| compound | symmetry | theory | result |
|---|---|---|---|
| Th2N2Se | P-3m1 | r2SCAN+rVV10 | mean atomic volume 20.1 Å3/atom |
| orthorhombic VCr2C2 | Cmcm | DFT-r2SCAN | ΔEf -0.17 eV/atom |